Calculated properties

r2SCAN on r2SCAN+rVV10 geometries gives a C atom (in C8H10O2Ru; bonded to 3 H and C; 5.6 Å above the adsorbate-free surface's top heavy atom) of the adsorbed product of the step Ru(dmbd)(CO)3 → Ru(dmbd)(CO)2* + CO* (dmbd = 2,3-dimethylbutadiene) on bare TiN(100) (coverage 0.86 per nm²) (remark: the product may have lower forms) a Bader charge of C (ground state) of -0.01 e.
r2SCAN on r2SCAN+rVV10 geometries gives a C atom (in a molecule with no bond to the surface; bonded to 3 H and C) of intact adsorbed BuPO3H2 on amorphous SiO2 with 4.1 Si-CH3 per nm² (coverage 0.69 per nm²) (remark: one small patch, and a learned potential made the glass) a Bader charge of C (ground state) of -0.02 e, a Bader charge of C (with the core hole, counting its charge) of -1.08 e and an adsorbate's gain of Bader electrons with the core hole (which overstates the charge transfer) of 0.04.
r2SCAN on r2SCAN+rVV10 geometries predicts that a C atom (in C4H10Ga; bonded to 3 H and C; one of 2 alike) of reacted GaEt3 (split into C4H10ClGa (with Cl from the slab, with no bond to the surface) and C2H5 (on Si)) on Si(100)-(2×1), with one Cl on each dimer atom (coverage 0.85 per nm²) (remark: other products may be lower) has a Bader charge of C (ground state) of 0.01 e, a Bader charge of C (with the core hole, counting its charge) of -1.12 e, an adsorbate's gain of Bader electrons with the core hole (which overstates the charge transfer) of 0.11 and a range of the initial-state C 1s shifts over the like atoms (highest less lowest) of 0.08 eV.
r2SCAN on r2SCAN+rVV10 geometries gives a C atom (in C2H5O; bonded to 3 H and C) of reacted EtOH (split into C2H5O (on Hf) and H (on O)) on bare m-HfO2(001) surface (surface concentration Γ = 0.95 nm⁻²) (remark: the surface is metastable, as it has a lower form; other products may be lower) a Bader charge of C (ground state) of 0.02 e, a Bader charge of C (with the core hole, counting its charge) of -1.11 e and an adsorbate's gain of Bader electrons with the core hole (which overstates the charge transfer) of 0.13.
r2SCAN on r2SCAN+rVV10 geometries predicts that a C atom (bonded to H, O and 2 C) of intact adsorbed AlMe2(OiPr) on bare RuAl(110) (coverage 1.00 per nm²) (remark: at best metastable, as a reacted form is lower) has a Bader charge of C (ground state) of 0.52 e, a Bader charge of C (with the core hole, counting its charge) of -0.56 e and an adsorbate's gain of Bader electrons with the core hole (which overstates the charge transfer) of 0.50.
r2SCAN on r2SCAN+rVV10 geometries predicts that a C atom (bonded to 2 C and O) of intact adsorbed acetylacetone (enol) on bare Ge(100), with buckled dimers (p(2×2)) (coverage 0.78 per nm²) has a Bader charge of C (ground state) of 0.42 e.
r2SCAN on r2SCAN+rVV10 geometries gives a C atom (in C6H18HfN3; bonded to 3 H and N; one of 6 alike) of the adsorbed product of the step Hf(NMe2)4 → Hf(NMe2)3* + NMe2* on bare InP(110) surface (surface concentration Γ = 0.68 nm⁻²) (remark: the product may have lower forms) a Bader charge of C (ground state) of 0.40 e, a Bader charge of C (with the core hole, counting its charge) of -0.75 e, an adsorbate's gain of Bader electrons with the core hole (which overstates the charge transfer) of 0.19 and a range of the initial-state C 1s shifts over the like atoms (highest less lowest) of 0.37 eV.
r2SCAN on r2SCAN+rVV10 geometries predicts that a C atom (bonded to 3 H and C; C-C 1.54 Å; the higher in binding energy of 2 such; one of 2 alike) of gaseous 2,2,6,6-tetramethyl-3,5-heptanedione (enol) (Hthd) (molecule in vacuo) has a Bader charge of C (ground state) of 0.06 e and a Bader charge of C (with the core hole, counting its charge) of -1.06 e.
r2SCAN on r2SCAN+rVV10 geometries gives a C atom (in C2H4; bonded to 2 H and C, and to 3 Mo of the surface) of the adsorbed product of the step Et* → CH2=CH2* + H* (earlier: Et is adsorbed alone) on bare Mo(110) surface (surface concentration Γ = 0.89 nm⁻²) (remark: the product may have lower forms) a Bader charge of C (ground state) of -0.52 e, a Bader charge of C (with the core hole, counting its charge) of -1.23 e and an adsorbate's gain of Bader electrons with the core hole (which overstates the charge transfer) of 0.70.
r2SCAN on r2SCAN+rVV10 geometries predicts that a C atom (in C8H25N4Zr; bonded to 3 H and N; one of 8 alike) of reacted Zr(NMe2)4 (turned into C8H25N4Zr (with H from the slab, on Ga and O)) on amorphous InGaZnO4 with 6.9 OH per nm² (coverage 0.86 per nm²) (remark: one small patch, and a learned potential made the glass; the surface is metastable, as it has a lower form; other products may be lower) has a Bader charge of C (ground state) of 0.28 e, a Bader charge of C (with the core hole, counting its charge) of -0.81 e, an adsorbate's gain of Bader electrons with the core hole (which overstates the charge transfer) of 0.14 and a range of the initial-state C 1s shifts over the like atoms (highest less lowest) of 0.69 eV.
r2SCAN on r2SCAN+rVV10 geometries predicts that a C atom (in C4H12NSi; bonded to 3 H and C; one of 2 alike) of the adsorbed product of the step O-H* + SiH2(NEt2)2 → O-SiH2(NEt2)* + HNEt2 on hydroxylated α-Al2O3(0001) surface with 15.3 bridging OH groups per nm² (surface concentration Γ = 0.73 nm⁻²) (remark: the product may have lower forms) has a Bader charge of C (ground state) of 0.01 e, a Bader charge of C (with the core hole, counting its charge) of -1.10 e, an adsorbate's gain of Bader electrons with the core hole (which overstates the charge transfer) of 0.08 and a range of the initial-state C 1s shifts over the like atoms (highest less lowest) of 0.06 eV.
r2SCAN on r2SCAN+rVV10 geometries gives a C atom (bonded to H, 2 C and Hf, and to Ru of the surface) of intact adsorbed HfCp2Cl2 on bare Ru(0001) surface (surface concentration Γ = 0.99 nm⁻²) (remark: at best metastable, as a reacted form is lower) a Bader charge of C (ground state) of -0.37 e, a Bader charge of C (with the core hole, counting its charge) of -1.29 e and an adsorbate's gain of Bader electrons with the core hole (which overstates the charge transfer) of 0.68.
r2SCAN on r2SCAN+rVV10 geometries gives a C atom (bonded to H, 2 C and Te; one of 2 alike) of gaseous diisopropyltellurium (Te(iPr)2) (molecule in vacuo) a Bader charge of C (ground state) of -0.20 e and a Bader charge of C (with the core hole, counting its charge) of -1.11 e.
r2SCAN predicts that a defect pair of H at an interstitial site and a C self-interstitial (H_{i}–C_{i}) in 4H-silicon carbide [P63mc] (4H, q = +1, C site (4 × Si at 1.88–1.90 Å)) has a Bader charge of C (mean over 2 atoms 2.7 Å from the defect's centre) of -2.70 e, a Bader charge of C (one atom 3.2 Å from the defect's centre) of -2.72 e, a Bader charge of C (mean over 3 atoms 3.3 Å from the defect's centre) of -2.73 e, a Bader charge of Si (one atom 3.3 Å from the defect's centre) of 2.77 e and a Bader charge of C (one atom 4.1 Å from the defect's centre) of -2.73 e.
r2SCAN on r2SCAN+rVV10 geometries gives a C atom (bonded to H, O and 2 C) of intact adsorbed iPrOH on bare Co(0001) (coverage 1.19 per nm²) a Bader charge of C (ground state) of 0.44 e, a Bader charge of C (with the core hole, counting its charge) of -0.63 e and an adsorbate's gain of Bader electrons with the core hole (which overstates the charge transfer) of 0.39.
r2SCAN on r2SCAN+rVV10 geometries gives a C atom (bonded to H and 2 C) of intact adsorbed benzene on bare Pnma-NiSi(010) (shortest cell edge along b) (surface concentration Γ = 0.89 nm⁻²) (remark: the thin slab distorts; the surface is metastable, as it has a lower form) a Bader charge of C (ground state) of -0.02 e, a Bader charge of C (with the core hole, counting its charge) of -1.23 e and an adsorbate's gain of Bader electrons with the core hole (which overstates the charge transfer) of 0.95.